First-principles data

Within r2SCAN+U, trigonal Cr4V2O9 in P-3c1 is found to have a n(Cr 3d) per atom summed over filled states of 4.1, a normalized first moment of the occupied Cr 3d projected density of states about the VBM of -2.94 eV, a n(V 3d) per atom summed over filled states of 3.1, a normalized first moment of the occupied V 3d projected density of states about the VBM of -2.21 eV, a n(O 2p) per atom summed over filled states of 5.0 and a normalized first moment of the occupied O 2p projected density of states about the VBM of -4.40 eV.

Within r2SCAN, Re3HS4 in C2/m is found to have a n(Re 5d) per atom summed over filled states of 5.5, a normalized first moment of the occupied Re 5d projected density of states about the VBM of -3.16 eV, a n(H 1s) per atom summed over filled states of 1.2, a normalized first moment of the occupied H 1s projected density of states about the VBM of -4.83 eV, a n(S 3p) per atom summed over filled states of 4.4 and a normalized first moment of the occupied S 3p projected density of states about the VBM of -3.18 eV.

Within r2SCAN+U, monoclinic Fe2V2O7 in C2/m is found to have a n(Fe 3d) per atom summed over filled states of 6.1, a normalized first moment of the occupied Fe 3d projected density of states about the VBM of -3.66 eV, a n(V 3d) per atom summed over filled states of 2.9, a normalized first moment of the occupied V 3d projected density of states about the VBM of -5.30 eV, a n(O 2p) per atom summed over filled states of 4.9 and a normalized first moment of the occupied O 2p projected density of states about the VBM of -4.43 eV.

hexagonal Ca3NiGa3Ge2 in P-62m was studied in r2SCAN, where its n(Ge 4s) per atom summed over filled states equals 1.5, its occupied Ge 4s band center relative to the Fermi level equals -8.11 eV, its n(Ge 4p) per atom summed over filled states equals 3.5 and its occupied Ge 4p band center relative to the Fermi level equals -1.98 eV.

Within r2SCAN, cubic TiNbMnFe in F-43m is found to have a n(Ti 3d) per atom summed over filled states of 2.9, an occupied Ti 3d band center relative to the Fermi level of -2.38 eV, a n(Nb 4d) per atom summed over filled states of 4.4, an occupied Nb 4d band center relative to the Fermi level of -2.97 eV, a n(Mn 3d) per atom summed over filled states of 6.0 and an occupied Mn 3d band center relative to the Fermi level of -1.85 eV.

Pb4O2SBr2 in C2/m was studied in r2SCAN+rVV10, where its n(Pb 6s) per atom summed over filled states equals 1.9, its normalized first moment of the occupied Pb 6s projected density of states about the VBM equals -6.46 eV, its n(Pb 6p) per atom summed over filled states equals 1.1, its normalized first moment of the occupied Pb 6p projected density of states about the VBM equals -2.96 eV, its n(O 2p) per atom summed over filled states equals 4.9 and its normalized first moment of the occupied O 2p projected density of states about the VBM equals -2.69 eV.

Within r2SCAN, orthorhombic Na2TiSiS5 in Cmc2_1 is found to have a n(Ti 3d) per atom summed over filled states of 2.6, a normalized first moment of the occupied Ti 3d projected density of states about the VBM of -2.44 eV, a n(Si 3p) per atom summed over filled states of 2.2, a n(S 3p) per atom summed over filled states of 4.8 and a normalized first moment of the occupied S 3p projected density of states about the VBM of -2.38 eV.

cubic LiGaRh4O8 in F-43m was studied in r2SCAN, where its n(Ga 4s) per atom summed over filled states equals 0.6, its normalized first moment of the occupied Ga 4s projected density of states about the VBM equals -7.29 eV, its n(Ga 4p) per atom summed over filled states equals 0.7, its normalized first moment of the occupied Ga 4p projected density of states about the VBM equals -5.80 eV, its n(Rh 4d) per atom summed over filled states equals 7.3 and its normalized first moment of the occupied Rh 4d projected density of states about the VBM equals -2.33 eV.

tetragonal Sr2Cu3ZnGe4 in P-4m2 was studied in r2SCAN, where its n(Ge 4p) per atom summed over filled states equals 3.5 and its occupied Ge 4p band center relative to the Fermi level equals -2.74 eV.

tetragonal La5Sn3 in I4/mcm was studied in r2SCAN, where its n(Sn 5p) per atom summed over filled states equals 2.9 and its occupied Sn 5p band center relative to the Fermi level equals -1.72 eV.

triclinic C18H15ClN2O2S in P-1 was studied in r2SCAN+rVV10, where its n(N 2p) per atom summed over filled states equals 3.6, its normalized first moment of the occupied N 2p projected density of states about the VBM equals -3.30 eV, its n(S 3p) per atom summed over filled states equals 1.7, its normalized first moment of the occupied S 3p projected density of states about the VBM equals -6.92 eV, its n(Cl 3p) per atom summed over filled states equals 5.1 and its normalized first moment of the occupied Cl 3p projected density of states about the VBM equals -3.34 eV.

Within r2SCAN, rhombohedral Ca4Ag2Zn in R-3m is found to have a n(Ag 4d) per atom summed over filled states of 9.9, an occupied Ag 4d band center relative to the Fermi level of -5.01 eV, a n(Zn 3d) per atom summed over filled states of 10 and an occupied Zn 3d band center relative to the Fermi level of -7.13 eV.

orthorhombic Y6Fe2Sb in Immm was studied in r2SCAN, where its n(Sb 5p) per atom summed over filled states equals 3.8 and its occupied Sb 5p band center relative to the Fermi level equals -3.26 eV.

Within r2SCAN+rVV10, tetragonal Tl4Ca3Cl10 in I4/mmm is found to have a n(Tl 6s) per atom summed over filled states of 2.0, a normalized first moment of the occupied Tl 6s projected density of states about the VBM of -2.94 eV, a n(Tl 6p) per atom summed over filled states of 0.6, a n(Cl 3p) per atom summed over filled states of 5.7 and a normalized first moment of the occupied Cl 3p projected density of states about the VBM of -1.17 eV.

tetragonal ordered Hf0.5Ti0.5CoIrZn in P-4m2 was studied in r2SCAN, where its n(Hf 5d) per atom summed over filled states equals 3.3, its occupied Hf 5d band center relative to the Fermi level equals -2.98 eV, its n(Ti 3d) per atom summed over filled states equals 2.9, its occupied Ti 3d band center relative to the Fermi level equals -2.37 eV, its n(Co 3d) per atom summed over filled states equals 7.9 and its occupied Co 3d band center relative to the Fermi level equals -1.77 eV.

monoclinic KFeMo2O8 in C2/c was studied in r2SCAN+U, where its n(K 3p) per atom summed over filled states equals 6.0, its normalized first moment of the occupied K 3p projected density of states about the VBM equals -10.74 eV, its n(Fe 3d) per atom summed over filled states equals 5.5, its normalized first moment of the occupied Fe 3d projected density of states about the VBM equals -5.40 eV, its n(Mo 4d) per atom summed over filled states equals 3.4 and its normalized first moment of the occupied Mo 4d projected density of states about the VBM equals -3.46 eV.